DFT results

r²SCAN+rVV10 gives Y3Sr2Te6 (space group C2/m, #12) a density ρ of 5.36 g/cm^3, a decomposition energy (negative if stable) of 43 meV/atom, an E_coh per atom of 4.67 eV atom⁻¹ and an electronic DOS g(EF) of 0.29 per eV per atom.

Experiment gives ZnSiP2 (I-42d) a density of 3.39 g/cm³ (X-ray). r²SCAN+rVV10 predicts that chalcopyrite ZnSiP2 (space group I-42d) has a density ρ of 3.44 g/cm^3, a decomposition energy (negative if stable) of -161 meV/atom and an E_coh per atom of 3.79 eV atom⁻¹.

r²SCAN gives Ga3Nb2 (space group Fdd2, #43) a density ρ of 8.22 g/cm^3, a decomposition energy (negative if stable) of 40 meV/atom, an E_coh per atom of 4.63 eV atom⁻¹ and an electronic DOS g(EF) of 0.46 per eV per atom.

r²SCAN predicts that Al6Cu6Tb (space group Immm, #71) has a density ρ of 6.28 g/cm^3, a decomposition energy (negative if stable) of -24 meV/atom and an electronic DOS g(EF) of 0.23 per eV per atom.

r²SCAN+rVV10 predicts that EuNd2S4 (space group I-42d, #122) has a density ρ of 5.96 g/cm^3 and a decomposition energy (negative if stable) of -21 meV/atom.

r²SCAN predicts that BiBaSb (space group P21/m, #11) has a density ρ of 6.94 g/cm^3, a decomposition energy (negative if stable) of -2 meV/atom, an E_coh per atom of 3.13 eV atom⁻¹ and an electronic DOS g(EF) of 0.13 per eV per atom.

r²SCAN predicts that CrLaOSe2 (space group Pnma, #62) has a density ρ of 6.21 g/cm^3, a decomposition energy (negative if stable) of -35 meV/atom and an E_coh per atom of 5.23 eV atom⁻¹.

r²SCAN predicts that SnPd2Li (space group Fm-3m, #225) has a density ρ of 9.02 g/cm^3, a decomposition energy (negative if stable) of -51 meV/atom, an E_coh per atom of 3.90 eV atom⁻¹ and an electronic DOS g(EF) of 0.37 per eV per atom.

As measured, SnS (Pnma) has a cohesive energy of 682 kJ/mol (heats of formation). As measured, SnS (orthorhombic, Pnma) has a density of 5.08 g/cm³. r²SCAN+rVV10 gives SnS (space group Cmcm, #63) a density ρ of 4.38 g/cm^3, a decomposition energy (negative if stable) of 235 meV/atom, an E_coh per atom of 3.56 eV atom⁻¹ and an electronic DOS g(EF) of 0.10 per eV per atom.

r²SCAN gives CdNa6Ge2 (space group C2/m, #12) a density ρ of 2.81 g/cm^3, a decomposition energy (negative if stable) of -8 meV/atom, an E_coh per atom of 1.85 eV atom⁻¹ and an electronic DOS g(EF) of 0.03 per eV per atom.

r²SCAN+rVV10 gives CdKGeAs2 (space group P-1, #2) a density ρ of 4.79 g/cm^3, a decomposition energy (negative if stable) of -23 meV/atom and an E_coh per atom of 2.88 eV atom⁻¹.

r²SCAN predicts that Sn2CaO4 (space group Imma, #74) has a density ρ of 5.27 g/cm^3, a decomposition energy (negative if stable) of 119 meV/atom and an E_coh per atom of 4.92 eV atom⁻¹.

In the lab, CaGe4O9 (hexagonal) shows a density of 4.61 g/cm³. r²SCAN predicts that CaGe4O9 (space group C2, #5) has a density ρ of 4.65 g/cm^3, a decomposition energy (negative if stable) of 27 meV/atom and an E_coh per atom of 5.14 eV atom⁻¹.

r²SCAN gives Al2Pd (space group Fm-3m, #225) a density ρ of 5.18 g/cm^3, a decomposition energy (negative if stable) of 39 meV/atom, an E_coh per atom of 4.39 eV atom⁻¹ and an electronic DOS g(EF) of 0.37 per eV per atom.

HSEsol predicts that AgSmO2 (space group R-3m, #166) has a density ρ of 6.97 g/cm^3 and a decomposition energy (negative if stable) of 12 meV/atom.

r²SCAN+rVV10 predicts that SnNi2Y2 (space group Immm, #71) has a density ρ of 7.01 g/cm^3, a decomposition energy (negative if stable) of 21 meV/atom, an E_coh per atom of 4.99 eV atom⁻¹ and an electronic DOS g(EF) of 0.67 per eV per atom.

r²SCAN gives GdMgSn (space group I4/mmm) a density ρ of 6.38 g/cm^3, a decomposition energy (negative if stable) of -57 meV/atom, an E_coh per atom of 3.65 eV atom⁻¹ and an electronic DOS g(EF) of 0.33 per eV per atom.

r²SCAN predicts that GaSi2P (space group R3m, #160) has a density ρ of 3.23 g/cm^3 and a decomposition energy (negative if stable) of 28 meV/atom.

r²SCAN+rVV10 gives Sn2CuSb3 (space group Cc, #9) a density ρ of 5.90 g/cm^3, a decomposition energy (negative if stable) of 39 meV/atom, an E_coh per atom of 3.21 eV atom⁻¹ and an electronic DOS g(EF) of 0.05 per eV per atom.

r²SCAN gives Al3CoLu2 (space group P63/mmc, #194) a density ρ of 7.65 g/cm^3, a decomposition energy (negative if stable) of -10 meV/atom, an E_coh per atom of 4.53 eV atom⁻¹ and an electronic DOS g(EF) of 0.42 per eV per atom.

Experimentally, ZnCu2GeS4 (orthorhombic, Pmn21) has a density of 4.35 g/cm³. r²SCAN+rVV10 gives kesterite ZnCu2GeS4 (space group I-4, #82) a density ρ of 4.46 g/cm^3, a decomposition energy (negative if stable) of -7 meV/atom and an E_coh per atom of 3.86 eV atom⁻¹.

r²SCAN+rVV10 predicts that Cu2BeSnTe4 (space group I-4) has a density ρ of 5.96 g/cm^3, a decomposition energy (negative if stable) of 15 meV/atom and an E_coh per atom of 3.43 eV atom⁻¹.

r²SCAN gives SnNi5As2 (space group I4/mmm, #139) a density ρ of 7.51 g/cm^3, a decomposition energy (negative if stable) of 115 meV/atom, an E_coh per atom of 4.15 eV atom⁻¹ and an electronic DOS g(EF) of 0.32 per eV per atom.

r²SCAN predicts that Sc5Se4 (space group I4/m, #87) has a density ρ of 4.29 g/cm^3, a decomposition energy (negative if stable) of 121 meV/atom, an E_coh per atom of 4.87 eV atom⁻¹ and an electronic DOS g(EF) of 0.67 per eV per atom.